r²SCAN gives a (100)-oriented Cu$_{2}$ZnSiTe$_{2}$Se$_{2}$ surface (No. 42) (terminated by a half layer of Cu over Se) an outward shift δz of outer Cu atoms with respect to mid-slab of -0.51 Å. r2SCAN+rVV10 predicts that a (111)-oriented orthorhombic thallium iodide surface (terminated by I over Tl) has an outward shift δz of outer I atoms with respect to mid-slab of -0.14 Å. r²SCAN predicts that a (10$\bar{1}$1)-oriented Mg$_{3}$Sn surface (No. 194) (terminated by 2 Mg over MgSn) has an outward shift δz of outer Mg atoms with respect to mid-slab of -0.07 Å. r2SCAN+rVV10 predicts that a (10$\bar{1}$)-oriented BiIn$_{2}$GaS$_{6}$ surface (No. 11) (terminated by S (out of InS) over In (out of InS) and S) has an outward shift δz of outer S atoms with respect to mid-slab of -0.68 Å. r2SCAN+rVV10 predicts that a (100)-oriented Ba$_{2}$MnS$_{3}$ surface (No. 62) (terminated by Ba over S (out of MnS), Ba, S, Mn (out of MnS) and S) has an outward shift δz of outer Ba atoms with respect to mid-slab of -0.21 Å. r²SCAN predicts that a (100)-oriented rock-salt ytterbium monosulfide surface (terminated by YbS over YbS) has an outward shift δz of outer S atoms with respect to mid-slab of 0.06 Å and an outward shift δz of outer Yb atoms with respect to mid-slab of -0.09 Å. r²SCAN gives a (001)-oriented Sn$_{3}$GeO$_{8}$ surface (No. 71) (terminated by 2 O over Sn$_{3}$GeO$_{4}$) an outward shift δz of outer O atoms with respect to mid-slab of 0.04 Å. r²SCAN gives a (100)-oriented orthorhombic iron disulfide surface (terminated by S over Fe) an outward shift δz of outer S atoms with respect to mid-slab of -0.04 Å. r²SCAN gives a (001)-oriented BaGe$_{2}$F$_{6}$ surface (No. 15) (terminated by F over F and F) an outward shift δz of outer F atoms with respect to mid-slab of 0.01 Å. r²SCAN gives a (001)-oriented ScTi$_{2}$N$_{3}$ surface (No. 71) (terminated by a half layer of ScN over TiN) an outward shift δz of outer N atoms with respect to mid-slab of -0.16 Å and an outward shift δz of outer Sc atoms with respect to mid-slab of -0.13 Å. r2SCAN+U gives a (010) slab of BiMnO(PO$_{4}$) (No. 14) (terminated by O over O) an outward shift δz of outer O atoms with respect to mid-slab of -0.45 Å. r²SCAN predicts that a (100)-oriented α-Zr$_{5}$Si$_{4}$ surface (terminated by Si over a half layer of Zr and Zr$_{2}$Si) has an outward shift δz of outer Si atoms with respect to mid-slab of -0.03 Å. r2SCAN+U gives a (31$\bar{1}$)-oriented InVF$_{4}$ surface (No. 15) (terminated by F over F and F) an outward shift δz of outer F atoms with respect to mid-slab of -0.11 Å. r²SCAN gives the (131) surface of V2B3 (Cmcm) (ending in B over B and VB) an outward shift δz of outer B atoms with respect to mid-slab of -0.05 Å. r2SCAN+rVV10 predicts that a (11$\bar{2}$0)-oriented HgIn$_{4}$P$_{4}$S surface (No. 160) (terminated by HgIn$_{4}$P$_{4}$S over HgIn$_{4}$P$_{4}$S) has an outward shift δz of outer In atoms with respect to mid-slab of -0.43 Å, an outward shift δz of outer P atoms with respect to mid-slab of 0.25 Å, an outward shift δz of outer Hg atoms with respect to mid-slab of -0.65 Å and an outward shift δz of outer S atoms with respect to mid-slab of 0.08 Å. r²SCAN gives the (100) surface of DyP (Fm-3m) (ending in DyP over DyP) an outward shift δz of outer P atoms with respect to mid-slab of 0.03 Å and an outward shift δz of outer Dy atoms with respect to mid-slab of -0.10 Å. r²SCAN gives a (110)-oriented CaWON$_{2}$ surface (No. 26) (terminated by O over N) an outward shift δz of outer O atoms with respect to mid-slab of 0.05 Å. r²SCAN predicts that a (111)-oriented YTi$_{2}$O$_{5}$ surface (No. 59) (terminated by O over O, O and TiO) has an outward shift δz of outer O atoms with respect to mid-slab of -0.48 Å. r²SCAN gives the (100) surface of B19 TiAu (Pmma) (ending in TiAu over TiAu) an outward shift δz of outer Ti atoms with respect to mid-slab of -0.09 Å and an outward shift δz of outer Au atoms with respect to mid-slab of 0.02 Å. r²SCAN predicts that the (110) surface of Nb6O (C2/m) (ending in half a plane of O over Nb) has an outward shift δz of outer O atoms with respect to mid-slab of -0.15 Å. r²SCAN gives a (010)-oriented Cs$_{4}$Zn$_{3}$F$_{10}$ surface (No. 64) (terminated by CsF over Zn) an outward shift δz of outer F atoms with respect to mid-slab of -0.03 Å and an outward shift δz of outer Cs atoms with respect to mid-slab of -0.10 Å. r²SCAN predicts that a (110)-oriented RuAl$_{6}$ surface (No. 63) (terminated by Al over 2 Al) has an outward shift δz of outer Al atoms with respect to mid-slab of -0.14 Å. r²SCAN predicts that the (010) surface of SrIr2B2 (Fddd) (ending in B over SrIr2) has an outward shift δz of outer B atoms with respect to mid-slab of -0.27 Å. r²SCAN predicts that a (01$\bar{1}$2)-oriented dolomite-type SrSn(BO$_{3}$)$_{2}$ surface (terminated by a half layer of O over B, O, a half layer of O and SrSn) has an outward shift δz of outer O atoms with respect to mid-slab of -1.86 Å. r2SCAN+U gives a (100)-oriented NiHfF$_{6}$ surface (No. 225) (terminated by a half layer of F over NiHfF$_{4}$) an outward shift δz of outer F atoms with respect to mid-slab of 0.01 Å. r²SCAN predicts that a (100)-oriented CeCuSb$_{2}$ surface (No. 129) (terminated by CeCuSb$_{2}$ over CeCuSb$_{2}$) has an outward shift δz of outer Cu atoms with respect to mid-slab of -0.49 Å and an outward shift δz of outer Ce atoms with respect to mid-slab of -0.17 Å. r²SCAN gives a (011)-oriented La$_{3}$Cu$_{2}$Sn$_{2}$ surface (No. 71) (terminated by a half layer of La over Sn) an outward shift δz of outer La atoms with respect to mid-slab of -0.45 Å. r2SCAN+rVV10 predicts that the (101) surface of SnBrCl (Pnma) (ending in 2 Br over Sn) has an outward shift δz of outer Br atoms with respect to mid-slab of 0.07 Å. r²SCAN gives a (001)-oriented scandium arsenate surface (No. 63) (terminated by a half layer of Sc over O) an outward shift δz of outer Sc atoms with respect to mid-slab of -0.40 Å. r²SCAN gives a (20$\bar{1}$)-oriented Sc$_{2}$Nb surface (No. 12) (terminated by Sc over Sc and Nb) an outward shift δz of outer Sc atoms with respect to mid-slab of -0.21 Å. r2SCAN+rVV10 predicts that a (100)-oriented RbLiBr$_{2}$ surface (No. 63) (terminated by RbLiBr$_{2}$ over RbLiBr$_{2}$) has an outward shift δz of outer Br atoms with respect to mid-slab of 0.07 Å, an outward shift δz of outer Li atoms with respect to mid-slab of -0.59 Å and an outward shift δz of outer Rb atoms with respect to mid-slab of -0.05 Å. r²SCAN gives a (100)-oriented Ba$_{4}$Hf$_{3}$O$_{10}$ surface (No. 139) (terminated by Ba$_{4}$Hf$_{3}$O$_{10}$ over Ba$_{4}$Hf$_{3}$O$_{10}$) an outward shift δz of outer Hf atoms with respect to mid-slab of -0.13 Å and an outward shift δz of outer Ba atoms with respect to mid-slab of -0.13 Å.